DFT results

With HSE06 on r²SCAN geometries, we obtain for an O atom (bonded to 2 In and 1 Zn; 3.92 Å from the defect) at an O vacancy holding one H (charge +1; as H on metal; the missing O was bonded to 2 In, 1 Ga and 1 Zn; nearest metals Ga at 1.8 Å, Zn at 2.0 Å, In at 2.5 Å, In at 3.1 Å and In at 3.7 Å) in amorphous InGaZnO4 of low density (5.24 g/cm³) (remark: such values missed their lab check; a learned potential made the glass) a ¹⁷O quadrupole coupling C_Q (eQV_zz/h) of 5.36 MHz.